4H-CdBr$_2$, sheet, 4-layer by HSE12s → conduction-band effective mass 0.30 m₀
Sn3Si2CGe4 (space group C2) by DFT-r2SCAN (remark: doubtful) → conduction-band effective mass 0.24 m₀
BaSrCaPbSe$_4$ (space group P2/m) by HLE17 (remark: doubtful) → conduction-band effective mass 0.58 m₀
LaZnPS (space group R$\bar{3}$m) by r2SCAN+SOC → conduction-band effective mass 0.21 m₀
Rb4Au2O (space group C2/m) by r2SCAN+D3(BJ) → conduction-band effective mass 0.61 m₀
Fr$_2$NiCl$_6$ (space group Fm$\bar{3}$m) by r2SCAN+rVV10 → conduction-band effective mass 1.25 m₀
MgCd$_2$ZnSe$_4$ (space group P3m1) by DFT-r2SCAN → conduction-band effective mass 0.14 m₀
InAl$_4$GaSe$_5$S (space group Cm) by mBJ (remark: doubtful) → conduction-band effective mass 0.49 m₀